Q: What does DFT-r2SCAN give for Sc₃₂AlSb₃₁ (Im3̄m, no. 229) (remark: the magnetic order is undecided)?
A: The net magnetic moment μ is 0.14 μB per atom.

Task: estimate the r2SCAN+U result for K₂FeF₅ (Pnma, no. 62).
Answer: net magnetic moment μ 0.00 μB per atom

Task: estimate the DFT-r2SCAN result for zirconium dodecaboride (Fm3̄m, no. 225).
Answer: net magnetic moment μ 0.00 μB per atom

Task: estimate the DFT-r2SCAN result for Pd5Sn2 (Pnma).
Answer: net magnetic moment μ 0.00 μB per atom

Task: estimate the DFT-r2SCAN result for Ho3Pd8Sb4 (Fm-3m) (remark: 4f moments left out).
Answer: net magnetic moment μ 0.00 μB per atom

Q: What does DFT-r2SCAN give for SrCd₄Ge₂ (Cmmm, no. 65)?
A: The net magnetic moment μ is 0.00 μB per atom.

Q: What does DFT-r2SCAN give for Ti₆SnBi (Pm3̄, no. 200)?
A: The net magnetic moment μ is 0.77 μB per atom.

Task: estimate the r2SCAN+rVV10 result for Ag₂ZrF₇ (P2₁/c, no. 14).
Answer: net magnetic moment μ 0.10 μB per atom

Task: estimate the DFT-PBEsol result for Zr₆Cr₇ (R3̄m, no. 166).
Answer: net magnetic moment μ 0.00 μB per atom

Task: estimate the r2SCAN+rVV10 result for Ti₆Ge₅ (Ibam, no. 72).
Answer: net magnetic moment μ 0.00 μB per atom

Task: estimate the DFT-r2SCAN result for PdPt₂Bi₂ (R3̄m, no. 166).
Answer: net magnetic moment μ 0.00 μB per atom

Q: What does r2SCAN+rVV10 give for BeSiAs₂ (Pna2₁, no. 33)?
A: The net magnetic moment μ is 0.00 μB per atom.

Q: What does DFT-r2SCAN give for Nb₄VSe₈ (P6₃/mmc, no. 194) (remark: the magnetic order is undecided)?
A: The net magnetic moment μ is 0.00 μB per atom.

Task: estimate the r2SCANh result for MgSiSbP (I212121).
Answer: net magnetic moment μ 0.00 μB per atom

Q: What does DFT-r2SCAN give for Li₂Pd₂H (P4/mmm, no. 123)?
A: The net magnetic moment μ is 0.00 μB per atom.

Q: What does DFT-r2SCAN give for Mg₂Pd₄CdTl (Pbam, no. 55)?
A: The net magnetic moment μ is 0.00 μB per atom.